Ca6NiGe5 in P21/m, (001) surface, no spin
functional: DFT-PBEsol
work function Φ: 2.47 eV

cubic MgPd2Ga in Fm-3m, No. 225, (221) face
functional: DFT-r2SCAN
work function Φ: 4.08 eV

FeNi2Rh in P4/mmm, (111) surface
functional: DFT-r2SCAN
work function Φ: 4.80 eV

tetragonal Ti4CuAl11 in I4/mmm, No. 139, (111) face
functional: DFT-r2SCAN
work function Φ: 4.51 eV

CsY2Te3 in P-3m1, (01-12) surface
functional: r2SCAN+rVV10
work function Φ: 2.85 eV

trigonal Zr30BeIn4CBi18 in P-31m, No. 162, (10-10) face
functional: DFT-r2SCAN
work function Φ: 4.00 eV

tetragonal AgNi4O8 in I4/m, No. 87, (130) face
functional: DFT-r2SCAN
work function Φ: 6.91 eV

orthorhombic BaNb3O6 in Immm, No. 71, (011) face
functional: DFT-r2SCAN
work function Φ: 2.20 eV

fluorite-type nickel disilicide, (110) face, treated as non-magnetic
functional: DFT-r2SCAN
work function Φ: 4.61 eV
measured: NiSi2 (Fm-3m): work function 5.03 eV

trigonal Sc2HfN3 in P-3m1, No. 164, (01-12) face
functional: DFT-r2SCAN
work function Φ: 2.02 eV

orthorhombic BaSc3O5 in Cmcm, No. 63, (130) face
functional: DFT-r2SCAN
work function Φ: 2.27 eV

orthorhombic Y2C2Te in Cmcm, No. 63, (010) face
functional: r2SCAN+rVV10
work function Φ: 3.46 eV

tetragonal Mn2Rh3Bi in P4/nmm, No. 129, (100) face
functional: DFT-r2SCAN
work function Φ: 4.38 eV

tetragonal Ta5WCrC5 in I4mm, No. 107, (110) face, treated as non-magnetic
functional: DFT-r2SCAN
work function Φ: 4.02 eV

rhombohedral Hf7Al2C5 in R-3m, No. 166, (01-12) face
functional: DFT-r2SCAN
work function Φ: 3.71 eV

tetragonal Ba2Sb in I4/mmm, No. 139, (001) face
functional: DFT-PBEsol
work function Φ: 1.73 eV

tetragonal Mg5Mo6O15 in I-4m2, No. 119, (112) face
functional: DFT-r2SCAN
work function Φ: 4.33 eV

ZrAl2Si in Pmma, (001) surface
functional: DFT-r2SCAN
work function Φ: 3.81 eV

orthorhombic Ca6Au5 in Immm, No. 71, (100) face
functional: DFT-r2SCAN
work function Φ: 2.89 eV

cubic LaCu3O4 in Pm-3n, No. 223, (211) face
functional: DFT-r2SCAN
work function Φ: 4.62 eV

eta-Fe5Si3, (11-22) face
functional: DFT-r2SCAN
work function Φ: 4.61 eV

hexagonal SmPd2Pb in P6_3/mmc, No. 194, (20-23) face
functional: DFT-r2SCAN
work function Φ: 3.79 eV

orthorhombic Sr5NiPd2Zn2 in Cmcm, No. 63, (010) face, treated as non-magnetic
functional: DFT-r2SCAN
work function Φ: 2.21 eV

hexagonal Ti2BP in P6_3/mmc, No. 194, (10-10) face
functional: DFT-r2SCAN
work function Φ: 4.88 eV